First-principles data

Ca9Fe2N8 in C2/m by r²SCAN -> C11 68.7 GPa, C12 46.6 GPa, C13 34.5 GPa, C22 172 GPa, C23 47.5 GPa, C33 84.2 GPa
In3Al in R-3m by r²SCAN (remark: elastically unstable) -> C11 55.3 GPa, C12 45.6 GPa, C13 36.5 GPa, C33 57.7 GPa, C44 -4.1 GPa, C14 2.3 GPa
CaV(BO3)2 in P-1 by r2SCAN+U -> C11 297 GPa, C12 103 GPa, C13 81.3 GPa, C22 288 GPa, C23 85.4 GPa, C33 149 GPa
BaSnV2O8 in C2/m by r²SCAN -> C11 63.1 GPa, C12 35.8 GPa, C13 22.5 GPa, C22 157 GPa, C23 58.6 GPa, C33 111 GPa